| Crystal | Space group | System | Theory | Remark | Result |
|---|---|---|---|---|---|
| H2 as a molecular interstitial in an amorphous InGaZnO4 model obtained by cooling at 3 K ps⁻¹ | - | mean over sites next to voids | r2SCAN + transition-state theory | a learned potential made the glass; not checked against measurements | log10 k for the minimum-barrier hop of H2 to a new site (k in s⁻¹), q = 0, at 100 °C -0.1 |
| As at the Ga site near the GaAs(110) interface with HfO2 on top | - | distance into GaAs from interface 2 of 1.1 Å, interface 2 being the lower (110) face of GaAs against HfO2, neighbours 3 As + 1 O | r2SCAN | one site in one model; one charge is only metastable; the same calculation in HSE06 missed its lab check | +2/+1 trap level above the GaAs valence band edge -0.12 eV; +2/0 trap level above the GaAs valence band edge -0.23 eV; +1/0 trap level above the GaAs valence band edge -0.34 eV |
| diamond-cubic Ge | Fd-3m | Sb on Ge's site next to interstitial F, in its lowest form at each charge | r2SCAN | - | minimum principal component of the elastic dipole tensor for q = 0 (positive = expansive) 7.6 eV; intermediate eigenvalue of the elastic dipole tensor in charge state 0 (positive for lattice expansion) 7.9 eV; largest eigenvalue of the defect force-dipole tensor at charge 0 (positive when the defect expands the lattice) 7.9 eV |
| oxygen interstitial close to the amorphous SiO2/amorphous InGaZnO4 interface | - | 1.8 Å inside a-SiO2 from interface 1, Si coordination number 2 (q = +2) and 2 (q = -2) | HSE06 | one site in one model; this method missed its lab check | effective electron correlation energy, U_eff, of the defect in charge state -1 -0.07 eV |
| GaN(10-10), otherwise clean, with a single Mg in the closest top site of the same kind not bonded to the site | - | reaction H* + H* → H2(g) (recombinative desorption) at two bonded surface atoms (Ga-H and N-H), 1.32 nm² surface cell | r2SCAN+rVV10 | this method missed its lab check on barriers | barrier height 2.33 eV; backward barrier from the adsorbed products 0.70 eV |
| 4H-SiC(11-20), clean before adsorbing 7.5 S nm⁻² | - | reaction S(g) → S(surface), 1.07 nm² surface cell | rev-vdW-DF2//r2SCAN+rVV10 | r2SCAN+rVV10 missed its lab check on metals | mean energy of reaction for building up this coverage from zero -4.71 eV |
| BN (boron nitride) | F-43m, no. 216 | silicon substitutional on boron complexed with a boron-site vacancy, charge +1, spin 3/2, about Cs symmetry, nucleus: N with 3 B at 1.52 to 1.53 Å, 2.85 Å from the atom with the most spin, mean of 2 alike | r2SCAN on HSE06 geometries | in a test radical the isotropic part was over 25% off the all-electron value | ¹⁴N Fermi contact hyperfine constant 20.9 MHz; ¹⁴N anisotropic hyperfine constant b (A∥ = a + 2b) 11.8 MHz |
| gaseous SeCl(SH) | - | name: chloro(sulfanyl)selenium | G0W0@ωB97X-D3(BJ)//ωB97X-D3(BJ) | - | ionization energy of occupied level 1, counted from the highest, degenerate levels grouped 9.4 eV; ionization energy of occupied level 2, counted from the highest, degenerate levels grouped 10.5 eV; ionization energy of occupied level 3, counted from the highest, degenerate levels grouped 11.4 eV; ionization energy of occupied level 4, counted from the highest, degenerate levels grouped 12.5 eV; ionization energy of occupied level 5, counted from the highest, degenerate levels grouped 13.3 eV; ionization energy of occupied level 6, counted from the highest, degenerate levels grouped 13.9 eV |